Computed values

At the PET-MAD-S 1.6+D3(BJ) (machine-learned potential) level, Cu2 O24 P6 Te1 Ti3 in R3 (biaxial ε<sub>∥</sub> = -1.5%, (0001) plane) shows a volume per atom of 12.4 A^3/atom.
At the PW91 level, kagome FeSn in P6/mmm (remark: not the ground state) shows a net magnetization of 0.93 μ_B/atom.
According to rSCAN, an atomically thin sheet of Ga1 Se1 has an ionisation energy of 6.13 eV.
At the PBEsol level, Al2 In1 N5 Sc2 in I4/mmm (under uniaxial strain of -2% in the [001] direction) shows an average electron effective mass of 0.29 m_e.
According to optB86b-vdW, ordered GaAs<sub>0.2</sub>Sb<sub>0.8</sub> in P4/mmm (remark: doubtful: it includes the strain energy of another functional's geometry) has a formation energy from the elements of 0.14 eV per atom.
According to rev-vdW-DF2, Ge3 S2 Se2 Sn1 in Pm (under uniaxial strain of -1.2% in the [010] direction) has a unit cell dimension a of 4.388 angstrom, a unit-cell parameter b of 3.826 angstrom, a cell parameter along the c axis of 11.02 angstrom, a density of 5.012 g/cc, a ⟨d<sub>NN</sub>⟩ of 2.505 angstrom and a shortest Ge nearest-neighbour distance of 2.414 angstrom.
According to PBEsol, Pb2 S6 Ti1 Zr1 in Amm2 has a formation energy from the elements of -0.96 eV per atom.
At the PBEsol level, Al1 Cu1 Pt2 in P4/mmm (under uniaxial strain of -1.5% in the [110] direction) shows a N(E) within ~0.2 eV of E<sub>F</sub> of 0.197 states/eV per atom, an average electron speed at the Fermi level of 5.758 10⁵ m/s, an E<sub>strain</sub> of 2.508 meV atom⁻¹ and a uniaxial stress (+ tensile, − compressive) of -3.945 GPa.